Simulation summary

Task: estimate the ωB97M-V//r²SCAN+rVV10 result for MoOCl4 on clean α-Al2O3(0001) (not dissociated, surface concentration 0.73E14 cm-2) (remark: not checked against measurements; partly dissociated, with a bond stretched by over 18%; a bond of the surface opens).
Answer: E_ad (negative values indicate attraction to the surface) -2.70 eV

Q: What does ωB97M-V//r²SCAN+rVV10 give for hexafluorobutadiene adsorbed on hydroxylated wurtzite ZnO(10-10), with 3.0 terminal OH, 3.0 bridging OH and 3.0 H2O per nm² (not dissociated, surface concentration 0.75E14 cm-2) (remark: not checked against measurements; at best metastable, as a reacted form is lower in r2SCAN+rVV10)?
A: The E_ad (negative values indicate attraction to the surface) is -0.51 eV.

Q: What does vdW-DF2 give for TaCl5 on bare NiSi(010), Miller indices referred to the Pnma cell with b as the short axis (not dissociated, surface concentration 0.89E14 cm-2) (remark: not checked against measurements; the thin slab distorts; the surface is metastable, as it has a lower form; at best metastable, as a reacted form is lower in r2SCAN+rVV10)?
A: The E_ad (negative values indicate attraction to the surface) is -0.70 eV.

Task: estimate the r²SCAN+rVV10 result for (3-aminopropyl)triethoxysilane adsorbed on amorphous HfO2 with 6.7 OH per nm² (not dissociated, surface concentration 0.42E14 cm-2) (remark: not checked against measurements; one small patch, and a learned potential made the glass).
Answer: E_ad (negative values indicate attraction to the surface) -2.14 eV

Q: What does r²SCAN+rVV10 give for atomic N adsorbed on Si0.5Ge0.5(100)-(2×1), with one Cl on each dimer atom (surface coverage 0.82 /nm²) (remark: not checked against measurements; one random arrangement of the alloy; a bond of the surface opens)?
A: The E_ad (negative values indicate attraction to the surface) is -4.62 eV and the binding energy relative to ½ N2 (negative = more stable than ½ N2) is 0.18 eV.

Q: What does RPA@PBEsol//r²SCAN+rVV10 give for adsorbed NH3 on a dried amorphous SiO2 surface having strained, exposed Si atoms and 1.4 free OH groups per nm² (not dissociated, surface concentration 0.69E14 cm-2) (remark: the same calculation in CCSD(T)-corrected RPA+rSE missed its lab check; one small patch, and a learned potential made the glass; the surface is metastable, as it has a lower form)?
A: The E_ad (negative values indicate attraction to the surface) is -1.48 eV.

Task: estimate the r²SCAN+rVV10 result for H2S bound to hydroxylated monoclinic ZrO2(001), areal density of bridging OH 7.5/nm² (not dissociated, surface concentration 0.93E14 cm-2) (remark: not checked against measurements).
Answer: E_ad (negative values indicate attraction to the surface) -0.58 eV

Q: What does RPBE-D3//r²SCAN+rVV10 give for pyridine adsorbed on fluorinated anatase TiO2(101), with 5.2 terminal F and 5.2 bridging F per nm² (coverage 0.86 per nm², intact) (remark: not checked against measurements)?
A: The E_ad (negative values indicate attraction to the surface) is -0.66 eV.

Task: estimate the r²SCAN+rVV10//rev-vdW-DF2 result for Ir(CH2CHCH2)(CO)3 adsorbed on Si-terminated IrSi(011) (axes b < a < c) (remark: the same calculation in rev-vdW-DF2 missed its lab check).
Answer: adsorption energy, with more negative values meaning stronger binding -3.53 eV and formation energy taking Ir(s), CH4(g), H2O(g) and H2(g) as the reference states 7.36 eV

Q: What does RPBE//rev-vdW-DF2 give for NO on Si-terminated Mo5Si3(110) (remark: the same calculation in rev-vdW-DF2 missed its lab check)?
A: The adsorption energy, with more negative values meaning stronger binding is -1.98 eV and the E_form (ref. NH3(g), H2O(g), H2(g)) is 2.12 eV.

Task: estimate the r²SCAN+rVV10 result for N2 on bare θ-TaN(0001) with an Ta outermost layer (not dissociated, surface concentration 1.12E14 cm-2) (remark: this method missed its lab check; the surface is metastable, as it has a lower form).
Answer: E_ad (negative values indicate attraction to the surface) -3.13 eV

Task: estimate the r²SCAN+rVV10 result for Hf(MeCp)2Me(OMe) adsorbed on bare TiN(100) (not dissociated, surface concentration 0.56E14 cm-2) (remark: this method missed its lab check).
Answer: E_ad (negative values indicate attraction to the surface) -1.41 eV